{"compound": "AgMg2WO6", "space_group": "P1", "method": "r2SCAN", "C24 [GPa]": 23.9, "C25 [GPa]": 5.3, "C26 [GPa]": -4.3, "C34 [GPa]": 11.1, "C35 [GPa]": -6.6, "C36 [GPa]": 1.9}
{"compound": "Y4Zr3O12", "space_group": "P-1, no. 2", "method": "r2SCAN", "C44 [GPa]": 89.3, "C55 [GPa]": 86.0, "C66 [GPa]": 90.5, "C14 [GPa]": -8.5, "C15 [GPa]": 4.1, "C16 [GPa]": -0.4}
{"compound": "BaV2O2F8", "space_group": "P-1, no. 2", "method": "r²SCAN+rVV10", "C44 [GPa]": 28.6, "C55 [GPa]": 20.2, "C66 [GPa]": 31.4, "C14 [GPa]": -1.5, "C15 [GPa]": -1.7, "C16 [GPa]": -13.5}
{"compound": "FeRh5Al6", "space_group": "Immm, no. 71", "method": "r2SCAN", "C44 [GPa]": 130, "C55 [GPa]": 123, "C66 [GPa]": 129}
{"compound": "BiAlO3", "space_group": "R3m", "method": "r2SCAN", "C11 [GPa]": 306, "C12 [GPa]": 89.9, "C13 [GPa]": 31.9, "C33 [GPa]": 275, "C44 [GPa]": 40.8, "C14 [GPa]": -38.9}
{"compound": "Y2RhIr", "space_group": "Fm-3m, no. 225", "method": "r2SCAN", "C11 [GPa]": 168, "C12 [GPa]": 110, "C44 [GPa]": 47.4}
{"compound": "K2NiF4-type K2ZnF4", "method": "r2SCAN", "C11 [GPa]": 95.1, "C12 [GPa]": 27.2, "C13 [GPa]": 34.3, "C33 [GPa]": 95.0, "C44 [GPa]": 17.3, "C66 [GPa]": 25.3}
{"compound": "VNi3Ga2", "space_group": "P4/mmm, no. 123", "method": "r2SCAN", "C11 [GPa]": 230, "C12 [GPa]": 149, "C13 [GPa]": 172, "C33 [GPa]": 192, "C44 [GPa]": 119, "C66 [GPa]": 98.1}
{"compound": "C15H16N2", "space_group": "P-1, no. 2", "method": "r²SCAN+rVV10", "C11 [GPa]": 19.1, "C12 [GPa]": 7.6, "C13 [GPa]": 12.9, "C22 [GPa]": 18.3, "C23 [GPa]": 7.1, "C33 [GPa]": 18.5}
{"compound": "Mg4Pd5Zn", "space_group": "P4/mmm, no. 123", "method": "r2SCAN", "C11 [GPa]": 155, "C12 [GPa]": 78.5, "C13 [GPa]": 105, "C33 [GPa]": 128, "C44 [GPa]": 70.6, "C66 [GPa]": 51.4}
{"compound": "C7H6ClN5Zn", "space_group": "Cc, no. 9", "method": "r²SCAN+rVV10", "C46 [GPa]": -3.4}
{"compound": "La2YP3", "space_group": "P-3m1", "method": "r²SCAN+rVV10", "C11 [GPa]": 147, "C12 [GPa]": 42.4, "C13 [GPa]": 55.6, "C33 [GPa]": 137, "C44 [GPa]": 66.0, "C14 [GPa]": 18.3}
{"compound": "BaRhAuP", "space_group": "P4/nmm, no. 129", "method": "r2SCAN", "C11 [GPa]": 143, "C12 [GPa]": 66.4, "C13 [GPa]": 44.1, "C33 [GPa]": 113, "C44 [GPa]": 18.6, "C66 [GPa]": 76.9}
{"compound": "BaMgZn", "space_group": "P-62m, no. 189", "method": "r2SCAN", "C11 [GPa]": 30.7, "C12 [GPa]": 18.6, "C13 [GPa]": 22.1, "C33 [GPa]": 38.4, "C44 [GPa]": 18.7}
{"compound": "Ba2MnSe3", "space_group": "Pnma, no. 62", "method": "r²SCAN+rVV10", "C11 [GPa]": 61.8, "C12 [GPa]": 32.3, "C13 [GPa]": 27.1, "C22 [GPa]": 76.0, "C23 [GPa]": 25.0, "C33 [GPa]": 73.3}
{"compound": "CdAlBiTe", "space_group": "R3m, no. 160", "method": "r²SCAN+rVV10", "C11 [GPa]": 73.2, "C12 [GPa]": 30.4, "C13 [GPa]": 26.8, "C33 [GPa]": 83.9, "C44 [GPa]": 16.7, "C14 [GPa]": -6.2}
{"compound": "BiGa2AlSe6", "space_group": "C2/c, no. 15", "method": "r²SCAN+rVV10", "C44 [GPa]": 7.1, "C55 [GPa]": 12.1, "C66 [GPa]": 8.1, "C15 [GPa]": 0.9, "C25 [GPa]": -5.4, "C35 [GPa]": -15.4}
{"compound": "SrZnAs2O7", "space_group": "P21/c, no. 14", "method": "r2SCAN", "C11 [GPa]": 119, "C12 [GPa]": 50.6, "C13 [GPa]": 40.2, "C22 [GPa]": 106, "C23 [GPa]": 37.3, "C33 [GPa]": 89.1}
{"compound": "C14H8N2O4", "space_group": "Pc, no. 7", "method": "r²SCAN+rVV10", "C46 [GPa]": -0.9}
{"compound": "AgAlSbS4", "space_group": "Imma, no. 74", "method": "r2SCAN", "C44 [GPa]": 12.3, "C55 [GPa]": 37.6, "C66 [GPa]": 15.0}
{"compound": "CaW2O6", "space_group": "P1, no. 1", "method": "r²SCAN+U", "C44 [GPa]": 72.5, "C55 [GPa]": 63.7, "C66 [GPa]": 138, "C14 [GPa]": -0.2, "C15 [GPa]": 1.7, "C16 [GPa]": -4.7}
{"compound": "MgSn(AsO4)2", "space_group": "C2/m", "method": "r2SCAN", "C46 [GPa]": 6.0}
{"compound": "BaCaGeO4", "space_group": "P21/m, no. 11", "method": "r2SCAN", "C46 [GPa]": -5.8}
{"compound": "Sr2AuIn2", "space_group": "C2/m, no. 12", "method": "r2SCAN", "C44 [GPa]": 23.4, "C55 [GPa]": 15.3, "C66 [GPa]": 14.5, "C15 [GPa]": -1.7, "C25 [GPa]": 7.2, "C35 [GPa]": -3.6}